Calculated properties

Within r2SCAN+rVV10, Ni₅O₈ (C2/m) (remark: not the ground state) is found to have a largest spin moment on one atom of 1.571 μB.
Within DFT (PBEsol), Mn₂Ta₂O₇ (C2/m) (remark: not the ground state) is found to have a largest spin moment on one atom of 4.162 μB.
α-gadolinium(III) sulfide was studied in DFT (r2SCAN), where its largest spin moment on one atom equals 6.765 μB.
ordered RbMo₀.₅W₀.₅Cl₆ (R-3m) was studied in DFT (r2SCAN) (remark: doubtful: the smearing may have much effect on the result), where its largest spin moment on one atom equals 1.126 μB.
Within DFT (PBEsol), MgNi₄O₈ (R-3m) (remark: doubtful: the moment doesn't fit the electron count, so bands are partly filled on this k-mesh) is found to have a largest spin moment on one atom of 1.434 μB.
Within hybrid DFT (HSE06), a S substitutional on I (S_I) in a sheet of strontium hydride iodide (1 out of 8) (remark: doubtful: two programs disagree under PBEsol) is found to have a largest spin moment on one atom of 0.730 μB.
Within PBEsol+U, CaCu3Si4O12 (Im-3) is found to have a largest spin moment on one atom of 0.694 μB.
erbium vanadate(001) surface (I4₁/a) (11.0 Å slab) was studied in hybrid DFT (HSE06), where its largest spin moment on one atom equals 2.960 μB.
Within hybrid DFT (HSE06), the (110) surface of Mn2As2O7 (C2/m) (10.4 Å film) (remark: not the ground state; doubtful: the result may have an error that comes from the set-up or the analysis) is found to have a largest spin moment on one atom of 4.482 μB.
MnZnGa₄O₈ (F-43m) was studied in BLYP, where its largest spin moment on one atom equals 4.460 μB.
Within HSE12, K₂H₂Co₃V₂O₁₀ (C2/m) is found to have a largest spin moment on one atom of 2.715 μB.
Within WC, a neutral Mg-on-Si antisite defect (Mg_Si) in dimagnesium silicide (Fm-3m) (simulation box of 48 atoms) is found to have a largest spin moment on one atom of 0.000 μB.
ZnBi₂MnO₆ (R3) was studied in r2SCAN+rVV10, where its largest spin moment on one atom equals 2.599 μB.
M'-type gadolinium orthotantalate(010) surface (16.4 Å slab) was studied in HISS, where its largest spin moment on one atom equals 6.932 μB.
NaMgCuF₆(11-20) surface (P312) (7.7 Å slab) was studied in r2SCAN+rVV10 (remark: doubtful: the run may have ended in a false, metastable or unconverged electronic or spin state), where its largest spin moment on one atom equals 1.225 μB.
SrAgCrTe₃(001) surface (P2₁/m) (9.4 Å slab) was studied in r2SCAN+rVV10, where its largest spin moment on one atom equals 3.556 μB.
Within DFT (PBEsol), a neutral Ti vacancy (V_Ti) in zinc-blende titanium(IV) carbide (F-43m) (simulation box of 54 atoms) is found to have a largest spin moment on one atom of 0.136 μB.
Within HISS, a film, in (010) orientation, of Co₅Pt₆Cu (film thickness ca. 11 Å, Miller indices {110} in the underlying tetragonal lattice, Ni substitution at the outermost Co positions) (remark: doubtful: the cells may be in different spin or electronic states, so their differences needn't come from the stated change) is found to have a largest spin moment on one atom of 2.509 μB.
Within PBEsol+D3(BJ), K₆CuSi₂O₈ (P-1) is found to have a largest spin moment on one atom of 0.548 μB.
Within r2SCAN+D3(BJ), VTaO₄ (P2/c) is found to have a largest spin moment on one atom of 1.628 μB.
Within hybrid DFT (HSE06), a Ti substitutional on Sc (Ti_Sc) (next to 6 Cl) in Sc₇BCl₁₂ (R-3) (1 out of 14) is found to have a largest spin moment on one atom of 1.588 μB.
Within DFT (PBEsol), the (010) surface of PbCuF4 (C2/m) (11.5 Å film) is found to have a largest spin moment on one atom of 0.682 μB.
Within DFT-LDA, Ba₃Rh₂BiO₉ (P-3m1) is found to have a largest spin moment on one atom of 0.000 μB.
Within hybrid DFT (HSE06), the (100) surface of KRuO4 (I41/a) (8.5 Å film) (remark: doubtful: the result may owe much to the strain of another method's geometry) is found to have a largest spin moment on one atom of 0.628 μB.
gadolinium orthovanadate (I4₁/amd) was studied in DFT (PBEsol), where its largest spin moment on one atom equals 6.811 μB.
Within DFT (r2SCAN), Cs₂ScCoBr₆(10-10) surface (P-3m1) (13.1 Å slab) is found to have a largest spin moment on one atom of 1.981 μB.
Within LDA+U, Zn₃CoF₈ (C2/m) is found to have a largest spin moment on one atom of 2.704 μB.
MnCoO₄ (Imma) was studied in hybrid DFT (HSE06), where its largest spin moment on one atom equals 3.012 μB.
TlCuBiCl₆ (C2) was studied in hybrid DFT (HSE06), where its largest spin moment on one atom equals 0.661 μB.
Within OFR2, sanguite (KCuCl3) (P21/c) (remark: not the ground state) is found to have a largest spin moment on one atom of 0.520 μB.
Within r2SCAN+rVV10, Li2FeBr4 (Cmmm) is found to have a largest spin moment on one atom of 3.608 μB.
Within DFT (r2SCAN), a Ni substitutional on W (Ni_W) in tetragonal tungstia (P4/ncc) (12.5% Ni doping) (remark: doubtful: the cells may differ in a second way, such as a distortion that only some of them made, so their differences needn't come from the stated change) is found to have a largest spin moment on one atom of 0.887 μB.